First-principles data

* α-cristobalite SiO₂(101) with a single-silanol density of 4.9 nm⁻², band of the Si-O stretch of OH bonded to Si (mixed with the motion of the slab's own bonds; bend of OH bonded to Si; the higher in wavenumber of 2 such; one mode per cell) at the reacting site before the step B-O-H* + Hf(NMe2)4 → B-O-Hf(NMe2)3* + HNMe2 (earlier: BCl3 binds at O-H and loses Cl as HCl, then H2O replaces the grafted group's Cl with OH, releasing HCl (twice)), cell covering 1.6 square nanometres: r2SCAN+rVV10 mean length of the stretching bonds 1.609 Å, Cartesian force constant between the bond's two atoms (along the bond) 29.5 eV/Å², share of the named motion in the band 53 %